With r2SCAN+rVV10, we obtain for the (0001) facet of Sn$_{2}$CdAs$_{2}$ (R-3m, No. 166) a work function of 4.48 eV.
With r2SCAN+rVV10, we obtain for the (110) facet of Nb$_{5}$Sb$_{4}$ (I4/m, No. 87) a work function of 4.24 eV.
Calculations on the (10-11) facet of AlB2-type yttrium diboride with r²SCAN yield a work function of 3.20 eV.
With r²SCAN, we obtain for the (11-1) facet of Cu$_{2}$CoSc$_{8}$ (C2/m, No. 12) a work function of 3.01 eV.
Calculations on the (100) facet of Ni$_{4}$ScP$_{3}$ (Pnma, No. 62) with r²SCAN yield a work function of 4.33 eV.
With r²SCAN, we obtain for the (101) facet of AuMg$_{2}$ (I4/mcm, No. 140) a work function of 3.83 eV.
With r²SCAN, we obtain for the (10-11) surface of ThSc2Co9 (R-3m) a work function of 3.13 eV.
Calculations on the (100) facet of Ga$_{7}$Co$_{3}$ (Im-3m, No. 229) with r²SCAN yield a work function of 4.23 eV.
Calculations on the (011) facet of CoW$_{2}$B$_{2}$ (Immm, No. 71) (non-spin-polarized) with r²SCAN yield a work function of 4.53 eV.
Calculations on the (0001) surface of Zr5Pb3 (P63/mcm) with r²SCAN yield a work function of 3.32 eV.
With PBEsol, we obtain for the (111) facet of ZrLa$_{3}$O (Pm-3m, No. 221) a work function of 3.35 eV.
With r²SCAN, we obtain for the (105) facet of Mo$_{7}$Ta (Immm, No. 71) a work function of 3.89 eV.
Calculations on the (221) facet of Ga$_{2}$ZnMg (P4/mmm, No. 123) with r²SCAN yield a work function of 3.90 eV.
Calculations on the (301) facet of Ni$_{4}$ScAs$_{2}$ (P4$_{2}$/mnm, No. 136) (non-spin-polarized) with r²SCAN yield a work function of 4.32 eV.
With r2SCAN+rVV10, we obtain for the (10-12) facet of Ga$_{2}$Ca (P6$_{3}$/mmc, No. 194) a work function of 3.34 eV.
Calculations on the (010) facet of anilite (Cu$_{7}$S$_{4}$) with r²SCAN yield a work function of 5.38 eV.
With r²SCAN, we obtain for a SmMn₆Sn₄Ge₂(0001) slab (P6/mmm, hexagonal) a work function of 4.61 eV.
With r2SCAN+rVV10, we obtain for the (01-11) facet of trigonal strontium digermanide a work function of 3.76 eV.
Calculations on the (061) facet of BeMn$_{2}$B$_{2}$ (Cmmm, No. 65) with r²SCAN yield a work function of 4.53 eV.
Calculations on the (310) facet of A15 SnZr$_{3}$ with r²SCAN yield a work function of 3.67 eV.
With r2SCAN+rVV10, we obtain for the (001) surface of Ta5Se2 (I4/mmm) a work function of 3.88 eV.
With r²SCAN, we obtain for the (02-21) facet of Mo$_{4}$Sc$_{3}$ (R-3m, No. 166) a work function of 3.43 eV.
Calculations on the (151) facet of Er2 Ni1 Sn6 (Cmmm) (NSP calculation) with r²SCAN yield a work function of 4.20 eV.
Calculations on the (10-12) facet of Nb$_{5}$Si$_{3}$B (P6$_{3}$/mcm, No. 193) with r²SCAN yield a work function of 4.21 eV.
Calculations on the (101) facet of La$_{3}$Sb$_{2}$O (Pnma, No. 62) with r2SCAN+rVV10 yield a work function of 3.33 eV.
Calculations on the (210) surface of MnFe3 (Pm-3n) with r²SCAN yield a work function of 4.24 eV.
Calculations on the (312) facet of Zn$_{2}$Cu$_{4}$Y (I4/mmm, No. 139) with r²SCAN yield a work function of 3.72 eV.
Calculations on the (118) facet of InPt$_{2}$ (I4$_{1}$/amd, No. 141) with r²SCAN yield a work function of 4.73 eV.
With r2SCAN+rVV10, we obtain for the (0001) facet of W$_{7}$Ti (R-3m, No. 166) a work function of 3.75 eV.
Calculations on the (0001) surface of RbHfSe2 (P-3m1) with r2SCAN+rVV10 yield a work function of 2.39 eV.
Calculations on the (101) facet of L10 PtCo with r²SCAN yield a work function of 5.06 eV.
With r²SCAN, we obtain for the (023) facet of V$_{2}$InO$_{5}$ (Cmcm, No. 63) a work function of 4.29 eV.